[DFT-HSE06] YBa₂O₃F (P4/nmm): energy of formation = -3.30 eV/atom
[DFT-r2SCAN] ordered Ta₁.₅Nb₀.₅CN (P6̄m2), neutral Ta antisite on the Nb site, calculated in a cell of 32 atoms: mean outward shift of the defect site's first shell of neighbours = -0.008 Å, largest shift of a host atom = 0.008 Å